transition-state theory on optB88-vdW//r²SCAN+rVV10 (no better than guessing on published processes) run on bare W(110) versus amorphous SiO2 with 4.1 OH per nm², initial uptake of HfCl4 after the inhibitor thiophene (100 Pa; a full layer wherever it stays), precursor at 10 Pa (remark: r2SCAN+rVV10 missed its lab check on sticking probabilities; first steps on ideal surfaces, not a film's selectivity; one patch of a glass that a learned potential made; the limits are for a further step that takes 1 s or no time; the slab has a lower form; this approach missed its lab check on selectivity; uptake on W(110) is rough) finished: lower limit of log10 of the uptake-rate ratio W(110)/SiO2 at 150 °C = -13.2, lower limit of log10 of the uptake-rate ratio W(110)/SiO2 at 250 °C = -14.1, lower limit of log10 of the uptake-rate ratio W(110)/SiO2 at 350 °C = -14.6, upper bound on log10 of the uptake-rate ratio, W(110) to SiO2, at 150 °C = -0.4, upper bound on log10 of the uptake-rate ratio, W(110) to SiO2, at 250 °C = -1.1, upper bound on log10 of the uptake-rate ratio, W(110) to SiO2, at 350 °C = -1.5